| Compound | Case | Functional | Remark | Result |
|---|---|---|---|---|
| reaction of [Hf(HO2)(O2)(OH)3(H2O)]²⁻ with H2O2 in water to give [Hf(HO2)2(O2)(OH)2]²⁻ plus 2 H2O | ligand, in any protonation state: peroxide | ωB97M-V/SMD//B3LYP-D4 with no outer waters | not checked against measurements, and ωB97M-V/SMD's mean absolute error on binding constants is 8.1 log units | log Keq at 25 °C 3.3; standard Gibbs free energy change for the reaction at 25 °C -18.7 kJ/mol |
| the aqueous equilibrium [WO2(OH)2(H2O)2] + C6H6O2 ⇌ [WO(C6H4O2)(OH)2(H2O)] + 2 H2O | ligand, in any protonation state: catecholate | r2SCAN-D4/SMD//B3LYP-D4 with no outer waters | not checked against measurements, and ωB97M-V/SMD's mean absolute error on binding constants is 8.1 log units | log Keq at 25 °C 4.6 |